Formula; Case; Functional; Remark; Result
shorted metal-ferroelectric-metal structure of Pca2_1 Hf₀.₅Zr₀.₅O₂(111) with Ru(0001) as top and bottom electrodes; 6 cation planes thick, ordered alloy, hcp Ru strained to fit the film, abrupt single-domain model, polarization counted from cubic fluorite, with 1 O added for each outermost cation at its top interface, polarized toward the top interface, at the interface that the polarization points away from; r²SCAN+rVV10; not checked against measurements; "areal density of contacts from the film's O to the electrode's Ru 11.0 per nm²; shortest length of contacts from the film's O to the electrode's Ru 1.98 Å; mean length of contacts from the film's O to the electrode's Ru 2.18 Å; areal density of contacts from the film's Zr to the electrode's Ru 17.7 per nm²; shortest length of contacts from the film's Zr to the electrode's Ru 2.99 Å; mean length of contacts from the film's Zr to the electrode's Ru 3.46 Å"
tetragonal BaTiO₃(001) film (space group P4mm) between two short-circuited RuO₂-terminated SrRuO₃(001) electrodes; 17 cation planes thick, ending in BaO, cubic perovskite SrRuO3 strained to fit the film, abrupt single-domain model, with Sr in place of all the outermost cations at its top interface, polarized away from the top interface, at the interface that the polarization points toward; r²SCAN+rVV10; not checked against measurements; "areal density of contacts from the film's O to the electrode's Ru 6.4 per nm²; shortest length of contacts from the film's O to the electrode's Ru 2.05 Å; mean length of contacts from the film's O to the electrode's Ru 2.05 Å; areal density of contacts from the film's Ba to the electrode's O 25.4 per nm²; shortest length of contacts from the film's Ba to the electrode's O 2.81 Å; mean length of contacts from the film's Ba to the electrode's O 2.81 Å"